{"compound": "2H-aluminum nitride", "system": "Ga on the Al site adjacent to an Al vacancy (Ga_Al–V_Al), charge -1, spin 1, about C1 symmetry, nucleus: Al with 4 N at 1.87 to 1.90 Å, 1.87 Å from the atom with the most spin", "method": "HSE06", "remark": "the isotropic part lacks core polarization", "principal ²⁷Al hyperfine coupling of smallest magnitude [MHz]": -13.1, "principal ²⁷Al hyperfine coupling of second-largest magnitude [MHz]": -14.7, "largest-magnitude principal value of the ²⁷Al hyperfine tensor [MHz]": -14.9}
{"compound": "sapphire (aluminum oxide)", "system": "Ga on the Al site adjacent to a native O interstitial (Ga_Al–O_i), charge +1, spin 1/2, about C1 symmetry, nucleus: Al with 6 O at 1.80 to 2.03 Å, 2.77 Å from the atom with the most spin", "method": "HSE06", "remark": "the isotropic part lacks core polarization", "principal ²⁷Al hyperfine coupling of smallest magnitude [MHz]": -0.16, "principal ²⁷Al hyperfine coupling of second-largest magnitude [MHz]": -0.36, "largest-magnitude principal value of the ²⁷Al hyperfine tensor [MHz]": 3.57}